Formula	System	Theory	Remark	Log10 of the rate constant of crossing the barrier in s⁻¹ (100 °C)	Log10 of the rate constant of crossing the barrier in s⁻¹ (200 °C)	Log10 of the rate constant of crossing the barrier in s⁻¹ (300 °C)	Log10 of the rate constant of crossing the barrier in s⁻¹ (400 °C)
amorphous SiO₂ with 4.1×10¹⁴ OH/cm²	reaction O-H* + O-Fe(iPr-amd)* → (O)2Fe* + HiPr-amd (later ligand exchange; following O-H* + Fe(iPr-amd)2 → O-Fe(iPr-amd)* + HiPr-amd; the grafted Fe is bonded to one O of the surface; iPr-amd = N,N'-diisopropylacetamidinato), A = 1.45 nm² per surface cell	transition-state theory on rev-vdW-DF2//r2SCAN+rVV10	r2SCAN+rVV10 missed its lab check on barriers; a lower path may exist; may be largely strain; one patch of a glass that a learned potential made; the products lie above the transition state	9.9	10.5	10.8	11.1